Compound & Symmetry & Case & Method & Result \\
\hline
Sb$_4$S$_3$ & Pnma & - & r2SCAN+D4 & bulk modulus 10 GPa \\
ZrNb$_2$C$_2$ & R3m & - & r²SCAN & net magnetization 0.00 μ_B/atom \\
Zr$_3$O$_3$N$_2$ & Cmcm & - & HSE & calculated VBM–CBM gap 4.10 eV \\
BiInSe & Pnma & - & G₀W₀@r2SCAN & n-type Fermi surface complexity factor N$_v$*K* from G0W0 2; G0W0 electron effective mass along the lightest direction 0.10 m₀; m$_e$* (G0W0, heaviest direction) 0.22 m₀; assured G₀W₀ conduction-band complexity factor 2; assured electron density-of-states effective mass (G0W0) 0.22 m₀ \\
YScSe$_3$ & Pnma & temperature: 300 & r²SCAN & r2SCAN Boltzmann-transport lattice thermal conductivity κ$_l$ along the best-conducting direction at room temperature 1.98 W/(m·K); directionally averaged lattice thermal conductivity κ$_l$ at room temperature for a monoisotopic composition (Peierls–Boltzmann equation, r2SCAN) 1.75 W/(m·K); Γ$_{4ph}$/Γ$_{total}$ of heat-carrying phonons (r2SCAN, 300 K) 14.55 %; phonon MFP at 50% of cumulative κ$_L$ at room temperature from the Boltzmann transport equation with r2SCAN 9.3 nm; κ$_L$ along a at room temperature (BTE, r2SCAN) 1.98 W/(m·K); lattice contribution to the thermal conductivity along b at room temperature (Boltzmann transport, r2SCAN meta-GGA) 1.57 W/(m·K) \\
ScPt$_2$Si & Pnma & - & GGA-PBEsol & electron-phonon-coupling-weighted log-average phonon energy 14.0 meV; λ$_{ep}$⟨(ħω)²⟩ 130 meV² \\
L12 PdCu$_3$ & - & - & G₀W₀@r2SCAN & hot-electron lifetime at 2 eV (G0W0) 14.2 fs; single-shot GW inelastic MFP of excited electrons at 2 eV 16.4 nm; single-shot GW inelastic MFP of excited electrons at 5 eV 2.8 nm; G0W0 hole lifetime at 2 eV 5.2 fs; G0W0 hole inelastic mean free path at 2 eV 1.06 nm \\
Zr$_5$AlSb$_3$ & P6$_3$/mcm & - & r²SCAN & volume per atom 21.2 Å3/atom \\